Compound	Space group	Method	Maximum thickness-shear-mode (TSM) coupling coefficient k² [%]	Maximum clamped-film piezoelectric constant e_31,f [C m⁻²]	max. energy harvesting FoM [GPa]
Y2CuAuO4	P-6m2	DFT (r2SCAN)	0.1	0.08	0.06